First-principles data

An In atom (neighbours O at 2.08, 2.13 and 2.15 Å; H at 2.19 Å; nearest metal Zn at 3.00 Å; 1.81 Å from the defect) with the most spin in its sphere at an O vacancy holding one H (charge 0; as H on metal; the missing O was bonded to 1 In, 1 Ga and 1 Zn; nearest metals In at 1.8 Å, Zn at 2.0 Å, Ga at 2.3 Å, In at 3.7 Å and Zn at 4.1 Å) in amorphous InGaZnO4 of low density (4.75 g/cm³) was studied in DFT-r2SCAN (remark: not checked against measurements; a learned potential made the glass; this method's Ga and In couplings were 30 to 70% too small in two measured radicals; the isotropic part lacks core polarization; this form is never the stable one in HSE06), where its isotropic part of the ¹¹⁵In hyperfine tensor equals 4393 MHz, its principal hyperfine parameter Aii of ¹¹⁵In (smallest in magnitude) equals 4320 MHz, its ¹¹⁵In HFCC (intermediate-magnitude principal component) equals 4331 MHz and its ¹¹⁵In hyperfine coupling tensor principal component (largest in magnitude) equals 4527 MHz.